Formula & Case & Theory & Remark & Energy change of the overall reaction per etched atom [eV] \\
\hline
α-AlF3(01-12) with one extra AlF3 formula unit & reaction Al* + 3 F* + 3 iPrOH(g) → Al(OiPr)3(g) + 3 HF(g) at the added Al atom (originally bonded to 5 F), 1.92 nm² supercell & rev-vdW-DF2//r2SCAN+rVV10 & r2SCAN+rVV10 missed its lab check on which materials etch & 4.28 \\